{"compound": "gas-phase ion-pair formation e⁻ + BEt3 → BEt2⁺ + C2H5⁻ + e⁻", "method": "PBE0-D3(BJ)//ωB97X-D3(BJ)", "remark": "not checked against measurements", "thermochemical threshold energy at 0 K [eV]": 10.40}
{"compound": "gas-phase dissociative electron attachment e⁻ + MoCl3(NCMe) → MoCl3⁻ + MeCN", "system": "NCMe: acetonitrile", "method": "ωB97M-V//ωB97X-D3(BJ)", "remark": "not checked against measurements", "thermochemical threshold energy at 0 K [eV]": -1.75}
{"compound": "Cl⁻ production by DEA to gas-phase PFCl2 with PFCl as the neutral fragment", "method": "CCSD(T)//ωB97X-D3(BJ)", "remark": "not checked against measurements", "thermochemical threshold energy at 0 K [eV]": -0.09}
{"compound": "gas-phase electron-impact dissociative ionization e + Mo(CO)3 → Mo(CO)2⁺ + CO + 2e", "method": "ωB97M-V//ωB97X-D3(BJ)", "remark": "not checked against measurements; unsure, as CCSD(T) disagrees", "thermochemical threshold energy at 0 K [eV]": 8.99}